Computed values

r2SCAN+rVV10 predicts that MgCdPt4Ga2 (Cmmm) has a N(E) within ~0.2 eV of E_F of 0.230 states/eV per atom. DFT-r2SCAN predicts that Zr4PdPtNi2Si4 (Pm) has a formation energy from the elements of -0.92 eV/atom. DFT-PBEsol gives In4SnSb2Se (I-42m) a bulk modulus of 40 GPa. rMS-RPBEl gives Sc2FeVO6 (R3) a net magnetization of 0.63 μ_B/atom. vdW-DF3-opt1 gives CuSbTe2 (Cmmm) (remark: doubtful) a mean magnitude of the group velocity on the Fermi surface of 7.324 10⁵ m/s. r2SCAN+D3(BJ) gives BiS (P-3m1) (+2.4% shear strain between [1-100] and [0001]) a strain energy of 0.967 meV/atom and a stress in shear of 0.477 GPa. DFT-r2SCAN predicts that an atomically thin sheet of AgF (+1% biaxial strain in its plane) has a strain energy of 0.683 meV/atom and an average in-plane stress σ_2D (+ tensile, − compressive) of 0.748 N/m. PET-OMAD-S+D3(BJ) (machine-learned potential) gives ordered Al0.5Ga0.5S (Cm) a formation energy from the elements of -0.84 eV/atom.